Calculated properties

compound; space group; case; functional; remark; result
interstitial H in amorphous In-Ga-Zn-O with an In:Ga:Zn atomic ratio of 1:3:2; -; realization no. 1 of the 168-atom cell; HSE06 + transition-state theory with r2SCAN prefactors; "a learned potential made the glass; the activation energy is too high, to judge by measurements"; "defect diffusivity at 100 °C in charge state +1, as log10(D in cm²/s) -19.1; defect diffusivity at 200 °C in charge state +1, as log10(D in cm²/s) -15.4"
O vacancy holding two H in amorphous In-Ga oxide (In:Ga = 1:5); -; site-averaged; DFT-HSE06; "a learned potential made the glass; not checked against measurements; the RPA puts such levels lower in energy"; "(+2/0) level's depth below the conduction band minimum -0.07 eV; E_CBM − ε(+2/0), with any energy-lowering hop made in each charge state -0.05 eV"
ordered AlSb0.125As0.875; F-43m; silicon at the antimony position (Si_Sb), chemically ordered alloy; DD-RSH-CAM; "may be too deep; this method missed its lab check"; "(0/−1) level relative to the valence band maximum 0.37 eV; (0/−1) level's depth below the conduction band minimum 1.41 eV"
bare MgO(100) slab; -; one impact of a neutral 15 eV Ar atom, incident along the normal, aimed at a point 0.1 Å from the middle of the widest gap between the top atoms, on a line that passes 1.40 Å from O at the top and 1.45 Å from Mg at the top, slab at 0 K, depths below the host's highest atom, negative above it; r2SCAN molecular dynamics; "the total energy wasn't well conserved; one trajectory, not a mean"; "rise in potential energy 1.3 fs into the simulation -0.05 eV; rise in potential energy 8.9 fs into the simulation -0.04 eV; rise in potential energy 16.6 fs into the simulation 0.21 eV; rise in potential energy 24.4 fs into the simulation 1.81 eV; rise in potential energy 33.3 fs into the simulation 7.05 eV; rise in potential energy 35.6 fs into the simulation 8.15 eV"
interstitial O atom in the vicinity of the a-Al2O3/a-InGa3Zn2O8 interface; -; amorphous InGa3Zn2O8 layer, 6.9 Å away from interface 2, bonded to 2 oxygen when the charge is +2, and to 1 gallium and 2 indium when it is -2; DFT-r2SCAN; "one site in one model; a metastable level in HSE06; includes a wider rearrangement of the stack; the defect moves or rebonds away from this site; not converged with the cell's size; its depth differs with its charge; the same calculation in HSE06 missed its lab check"; "thermodynamic transition level ε(0/-1) relative to the valence band maximum of amorphous InGa3Zn2O8 0.70 eV; thermodynamic transition level ε(-1/-2) relative to the valence band maximum of amorphous InGa3Zn2O8 0.61 eV"
(100) surface of Si0.5Ge0.5 in the 2×1 reconstruction with one F at each end of every dimer; -; "etch step (*Si)GeF3 + *Ge-F → *Si + *Ge + GeF4(g) (GeF4 leaving, with a neighbour's F; once the site has reacted with 2 F2), at the Ge that starts bonded to F at 1.70, F at 1.76, F at 1.76, F at 2.27 and Si at 2.37 Å, whose 2.37 Å bond breaks, 1.22 nm² cell"; r2SCAN+rVV10; "this method missed its lab check on barriers; a higher saddle may lie on the way; one random arrangement of the alloy; the saddle covers only a later part of the step"; "activation barrier 1.70 eV; overall energy barrier (largest increase from any state to a subsequent one, including desorption) 1.77 eV"
indium gallium oxide (amorphous, 1 In per 2 Ga); -; "In atom (with a share of the trapped electrons; neighbours O at 2.12, 2.21, 2.23, 2.34 and 2.41 Å; nearest metal In at 2.78 Å; 2.61 Å from the defect) at interstitial H (charge -1; as a hydroxyl; nearest metals Ga at 2.4 Å, Ga at 2.6 Å, In at 2.6 Å, Ga at 2.7 Å and In at 3.0 Å)"; DFT-r2SCAN; "not checked against measurements; a learned potential made the glass; metals trap two of the electrons, and in HSE06 such forms are almost never as stable as charge +1; without the cell's charged background, about 0.2 eV higher per unit of positive charge; with the core hole its sign may differ"; "In 1s binding energy shift in the initial-state approximation, relative to the In mean in the pristine film 0.20 eV; In 1s binding energy shift in the initial-state approximation, relative to the same atom without the defect 0.01 eV"
adsorbate-free Al (111) facet; -; "O atom (in C3NiO3; bonded to C; one of 3 alike) of the adsorbed product of the step Ni(CO)4 → Ni(CO)3* + CO*, adsorbate coverage of 0.91 per nm²"; PBEsol ΔSCF on r2SCAN+rVV10 geometries; "not checked against measurements; the product may have lower forms"; O 1s binding energy shift relative to O bonded to C in gas-phase Ni(CO)4 (work function of the adsorbate-free surface added) -3.26 eV
β-Ga2O3; -; magnesium–silicon complex (Mg_Ga–Si_Ga), charge +1, spin 1/2, on the Ga site with 4 O at a mean 1.84 Å and the Ga site with 6 O at a mean 2.00 Å, about C1 symmetry, nucleus: Si with 4 O at 1.64 to 1.66 Å, part of the defect, 4.48 Å from the atom with the most spin; DD-PBE0 on HSE06 geometries; the isotropic part lacks core polarization; "isotropic hyperfine constant a(²⁹Si) 0.02 MHz; A_dip(²⁹Si) (A∥ = A_iso + 2A_dip) -0.22 MHz"
wurtzite ZnO; P63mc; Te on O's site, net spin 0 μB at charge +6 and 1 μB at charge +5; DFT-HSE06; "the same atoms are lower as another defect; it has rearranged away from the named sites; one charge is never the lowest (negative U); an unsure charge correction; one vibration describes it poorly; from an extrapolated curve; such values missed their lab check"; SHR in charge state +5, from the geometry of charge state +6 110
reaction MeCpH* → (MeCp)* + H* on Al-terminated D023-ZrAl3(110); -; MeCpH: 1-methylcyclopentadiene; RPBE//rev-vdW-DF2; not checked against measurements; ΔE of reaction with adsorbates at infinite separation -0.32 eV
zinc-blende GaAs; F-43m; S on As's site next to a vacancy of As, net spin 1 μB at charge +1 and 0 μB at charge 0; DD-r2SCAN; "one charge is never the lowest (negative U); such values missed their lab check"; E(q = 0, Req of q = +1) − E(q = 0, Req of q = 0) 0.33 eV
thermal ALD of Cu on Cu(111) from Cu(acac)2, then HCHO; -; doses: 10 Pa for 2 s then 100 Pa for 10 s, with 5 s purges, acac: acetylacetonate; a mean-field microkinetic model on optB88-vdW//rev-vdW-DF2 (worse than guessing on published processes); "this model missed its lab check; the precursor already loosens a ligand as it lands; the model has no sink for the precursor's carbon, so any that stays limits growth; no growth of Cu, with solid C favoured; that may be false, as this functional puts deposition too far uphill"; "net growth per cycle (GPC) of Cu at 200 °C 0.00 atoms/nm²; net growth per cycle (GPC) of Cu at 300 °C 0.13 atoms/nm²"
gas-phase silylation Ir(acac)3 + SiH4 → Ir(SiH3)(acac)2 + Hacac; -; Hacac: acetylacetone (enol), acac: acetylacetonate; ωB97X-D3(BJ); -; "d(Ir–Si) of the new bond in the first product 2.26 angstrom; MBO(Ir–Si) for the new bond in the first product 1.19; q_Ir (Hirshfeld, product 1) 0.21 e; d(H–O) of the new bond in the second product 1.01 angstrom; BO_Mayer(H–O) of the new bond in product 2 0.86"
reaction of the F⁻ anion with the silicon nitride model compound SiF3-N(SiH3)2 to break the Si–N bond under aqueous conditions; -; 1 extra explicit H2O, 1 M etchant, associative mechanism; PBE0-D3(BJ)/SMD//B3LYP-D4; "this method missed its lab check; the change with temperature is unreliable; with so few waters the barrier may be far off; ωB97M-V's Si-N barriers are far below those from measured etch rates"; log10 of the per-bond transition state theory rate in s⁻¹ at 80 °C in 1 M etchant 2.2
wurtzite AlN; -; beryllium–vacancy complex (Be_Al–Vac_N), charge -1, spin 1/2, about Cs symmetry, nucleus: Al with 3 N at 1.90 to 1.91 Å, with the most spin; DFT-HSE06; the isotropic part lacks core polarization; "smallest-magnitude principal value of the ²⁷Al hyperfine tensor 426 MHz; ²⁷Al principal hyperfine constant Aii (middle in magnitude) 427 MHz; aluminum-27 A-tensor principal value with the largest magnitude 500 MHz"